La3Zn3Ga2 in Cmcm by r2SCAN → permittivity at 633 nm (ε1) 0.15, permittivity at 633 nm (ε2) 25
La4Zn3In in R-3m by r2SCAN → interband ε2 (3 eV) 8.6, interband ε2 (5 eV) 5.7
LaPd4Au2 in I4/mmm by r2SCAN → states at the Fermi level per eV per atom of its element (La 5d) 0.40, states at the Fermi level per eV per atom of its element (La 4f) 0.045, states at the Fermi level per eV per atom of its element (Pd 4d) 0.22, states at the Fermi level per eV per atom of its element (Au 5d) 0.12
Mn3AlC2 in P63/mmc by r2SCAN → states at the Fermi level 0.18 per eV per atom
Rb2MgV3F12 in C2/m by r2SCAN+U → states at the Fermi level 0.27 per eV per atom
ScMgZnGa in F-43m by r2SCAN (remark: metallic, and in good metals electrons carry most of the heat) → bulk over shear modulus 1.55, longitudinal sound speed 5.32 km/s, transverse sound speed 3.13 km/s, mean sound speed 3.47 km/s, Debye temperature 396 K, minimum lattice thermal conductivity 0.94 W/(m K)
K3Sc3USe8 in R-3m by r2SCAN+rVV10 → formation energy -1.81 eV per atom
L12 Pt3Cu in Pm-3m by r2SCAN → mean Bader basin volume (Pt) 15.9 Å³, mean Bader basin volume (Cu) 9.8 Å³
Al5P3Se3 in Pmm2 by r2SCAN → hole mass (along a) 0.36 m_e, hole mass (along c) 3.1 m_e
CaNi2Al9 in I41/amd by r2SCAN → width of hyperbolic range 0.00 eV, mean interband ε2 from 800 to 2500 nm 75
TaNb3Mo8 in Immm by r2SCAN → volume 16.4 Å³ per atom
CaLa2Pt2 in P4/mbm by r2SCAN → resistivity times mean free path along worst axis 20.7 ×10⁻¹⁶ Ω m²
Ac2FeRhO6 in P21/c by r2SCAN+U → mean Bader basin volume (Fe) 7.2 Å³, mean Bader basin volume (Rh) 11.3 Å³, mean Bader basin volume (Ac) 19.9 Å³, mean Bader basin volume (O) 11.7 Å³
Zr4N3S in P63/mmc by r2SCAN → reflectance (450 nm) 69 %, reflectance (550 nm) 76 %, reflectance (633 nm) 71 %, reflectance (650 nm) 72 %
BaCuScTe2S in Cmcm by r2SCAN+rVV10 → distance to the next valence band 0.10 eV
GdMg2 in Fd-3m by r2SCAN → reflectance (450 nm) 48 %, reflectance (550 nm) 55 %, reflectance (633 nm) 61 %, reflectance (650 nm) 63 %
NaBa3BiO6 in R-3c by r2SCAN → quadrupole coupling size (Ba) 55.9 MHz, highest NQR line (Ba) 29.5 MHz, field gradient Vzz (Bi) -1.07 ×10²¹ V/m², field gradient's asymmetry (Bi) 0.00, quadrupole coupling size (Bi) 10.9 MHz, highest NQR line (Bi) 1.82 MHz
Tl2CaPbI6 in R3 by r2SCAN+rVV10 → formation energy -1.02 eV per atom
CaLaAu2 in P21/m by r2SCAN → electrons per atom (filled shells, La 5d) 2.5, band centre from the Fermi level (filled shells, La 5d) -2.27 eV, electrons per atom (filled shells, La 4f) 0.2, band centre from the Fermi level (filled shells, La 4f) -2.58 eV, electrons per atom (filled shells, Au 5d) 9.7, band centre from the Fermi level (filled shells, Au 5d) -4.92 eV
YSc3Pd2 in Pmc21 by r2SCAN → formation energy -0.64 eV per atom
CaCrAs2O7 in P21/c by r2SCAN+U → mean Bader basin volume (Ca) 12.2 Å³, mean Bader basin volume (Cr) 12.6 Å³, mean Bader basin volume (As) 7.8 Å³, mean Bader basin volume (O) 15.4 Å³
Sr2LaGa11O20 in Cm by r2SCAN → shear modulus 52.9 GPa, Young's modulus 138 GPa, Poisson ratio 0.30, density 5.39 g/cm³, hydrostatic bulk modulus 113 GPa, universal anisotropy index 0.53
K2CaSnTe4 in I-42m by r2SCAN+rVV10 → electron effective mass 0.44 electron masses
CrCu7 in Fm-3m by r2SCAN → interband ε2 (3 eV) 9.2, interband ε2 (5 eV) 5.5
PuIr2Si2 in P4/nmm by r2SCAN → sizes of spin moments (with spin-orbit coupling, Pu) 4.49 μB
La8Bi3AsTe4 in R-3m by r2SCAN+rVV10 → absorption of a small sphere in water (400 to 700 nm) 10 μm²/μm³, absorption of a small sphere in water (700 to 1350 nm) 13 μm²/μm³
KCd2AlF8 in P2/m by r2SCAN → formation energy -2.99 eV per atom
SrCaZnGe in F-43m by r2SCAN → wavelength (dip in reflectance) 480 nm, reflectance (dip in reflectance) 46 %
RbAgInBr6 in C2 by r2SCAN+rVV10 → electron mass (along b) 5.3 m_e, electron mass (at 11° from [101]) 6.8 m_e, electron mass (at 11° from [10−1]) 26 m_e
ThPu2N4 in Cmcm by r2SCAN → mean Bader charge (Th) 2.40 e, mean Bader charge (Pu) 2.01 e, mean Bader charge (N) -1.60 e
K4NpPu3O8 in R-3m by r2SCAN+U → energy above hull 13 meV/atom, density 7.42 g/cm³
La2ScPt3Sn4 in P-4m2 by r2SCAN → electrons per atom (filled shells, La 5d) 2.0, band centre from the Fermi level (filled shells, La 5d) -2.36 eV, electrons per atom (filled shells, La 4f) 0.2, band centre from the Fermi level (filled shells, La 4f) -1.57 eV, electrons per atom (filled shells, Sc 3d) 1.8, band centre from the Fermi level (filled shells, Sc 3d) -1.72 eV